Calculated properties

silicon(IV) oxide in P4$_{1}$2$_{1}$2, no. 92, low-cristobalite structure, pulled along [110], all other stress components zero
functional: PBEsol
remark: past the first instability in r2SCAN
true stress in tension at 17.5% strain: 13.0 GPa
true stress in tension at 20% strain: 16.2 GPa
true stress in tension at 22.5% strain: 19.7 GPa
true stress in tension at 25% strain: 23.4 GPa
true stress in tension at 27.5% strain: 27.2 GPa
true stress in tension at 30% strain: 31.1 GPa

Os in P63/mmc, in tension along [10-10], other stresses relaxed
functional: r²SCAN
true stress in tension at 1% strain: 6.62 GPa
true stress in tension at 2.5% strain: 15.6 GPa
true stress in tension at 5% strain: 28.3 GPa
true stress in tension at 7.5% strain: 38.3 GPa
true stress in tension at 10% strain: 45.7 GPa
true stress in tension at 12.5% strain: 50.6 GPa

tungsten monocarbide in P$\bar{6}$m2, no. 187, WC structure, strained along the (10$\bar{1}$0) normal, in-plane lattice vectors fixed
functional: PBEsol
true stress in tension at 18% strain: 74.6 GPa
true stress in tension at 21% strain: 76.7 GPa
true stress in tension at 24% strain: 75.9 GPa
true stress in tension at 27% strain: 71.9 GPa

tantalum trialuminide in I4/mmm, no. 139, D0_22, uniaxial-strain loading perpendicular to (001), no lateral relaxation
functional: PBEsol
true stress in tension at 1.2% strain: 3.37 GPa
true stress in tension at 3% strain: 8.01 GPa
true stress in tension at 6% strain: 14.7 GPa
true stress in tension at 9% strain: 20.1 GPa
true stress in tension at 12% strain: 24.2 GPa
true stress in tension at 15% strain: 27.3 GPa

cadmium(II) telluride in F$\bar{4}$3m, no. 216, one-dimensional strain normal to (100), laterally clamped
functional: r²SCAN
true stress in tension at 18% strain: 7.38 GPa
true stress in tension at 21% strain: 8.24 GPa
true stress in tension at 24% strain: 8.99 GPa

rhodium aluminide in Pm$\bar{3}$m, no. 221, tensile axis ∥ [100], all other σ$_{ij}$ = 0
functional: PBEsol
remark: past the first instability in r2SCAN
true stress in tension at 42.5% strain: 39.8 GPa
true stress in tension at 45% strain: 41.3 GPa
true stress in tension at 47.5% strain: 42.5 GPa
true stress in tension at 50% strain: 43.3 GPa
true stress in tension at 52.5% strain: 43.7 GPa
true stress in tension at 55% strain: 43.9 GPa

zinc monoxide in P6$_{3}$mc, no. 186, wurtzite phase, strained uniaxially along the (0001) normal, zero transverse strain
functional: RPBE
true stress in tension at 12% strain: 15.6 GPa
true stress in tension at 15% strain: 6.99 GPa

nickel monoaluminide in Pm$\bar{3}$m, no. 221, tensile axis ∥ [210], all other σ$_{ij}$ = 0
functional: r²SCAN
true stress in tension at 1% strain: 1.59 GPa
true stress in tension at 2.5% strain: 3.57 GPa
true stress in tension at 5% strain: 6.45 GPa
true stress in tension at 7.5% strain: 8.56 GPa
true stress in tension at 10% strain: 10.1 GPa
true stress in tension at 12.5% strain: 11.6 GPa

aluminium nitride in P6$_{3}$mc, no. 186, ordered alloy with beryllium at a site fraction x = 1/8 on the aluminum sublattice, WZ structure, P3m1 Al$_{7}$BeN$_{8}$ cell, charge state q = 0, tension ∥ [0001], other σ$_{ij}$ = 0
functional: r²SCAN
remark: the cell distorts with no load, and only one orientation of that was followed
true stress in tension at 15% strain: 33.9 GPa
true stress in tension at 16.5% strain: 34.5 GPa
true stress in tension at 17.5% strain: 34.3 GPa
true stress in tension at 18.8% strain: 33.1 GPa
true stress in tension at 20% strain: 29.7 GPa

elemental ruthenium in P6$_{3}$/mmc, no. 194, ordered alloy with lead at a site fraction x = 1/16 on the ruthenium sublattice, charge-neutral Ru$_{15}$Pb cell with P$\bar{6}$m2 symmetry, under [0001] uniaxial tensile stress, remaining stresses zero
functional: PBEsol
true stress in tension at 1% strain: 4.59 GPa
true stress in tension at 2.5% strain: 10.9 GPa
true stress in tension at 5% strain: 20.1 GPa
true stress in tension at 7.5% strain: 27.0 GPa
true stress in tension at 10% strain: 30.8 GPa
true stress in tension at 12.5% strain: 31.4 GPa

NbSi2 in P6222, C40 structure, in tension along [10-10], other stresses relaxed
functional: PBEsol
true stress in tension at 1% strain: 3.34 GPa
true stress in tension at 2.5% strain: 7.84 GPa
true stress in tension at 5% strain: 14.1 GPa
true stress in tension at 7.5% strain: 19.0 GPa
true stress in tension at 10% strain: 22.7 GPa
true stress in tension at 12.5% strain: 25.1 GPa

wolfram in Im$\bar{3}$m, no. 229, ordered alloy with calcium at a site fraction x = 1/16 on the tungsten sublattice, charge-neutral W$_{15}$Ca cell with Pm-3m symmetry, uniaxial tensile loading along [100], all other stress components relaxed to zero
functional: RPBE
true stress in tension at 13.9% strain: 23.7 GPa
true stress in tension at 15% strain: 23.6 GPa
true stress in tension at 16.2% strain: 22.9 GPa
true stress in tension at 17.5% strain: 22.6 GPa